Computed values

r2SCAN meta-GGA gives Heusler ZrPd2Sn a volume of 18 Å³ per atom.
r2SCAN meta-GGA gives a neutral Pt vacancy defect (Vac_Pt) (next to 8 Pt, 2 W and 2 Zn) in Pt6 W1 Zn1 (P4/mmm) (32 atoms per supercell) a mean outward shift of the defect site's first shell of neighbours of -0.069 Å and a largest shift of a host atom of 0.148 Å.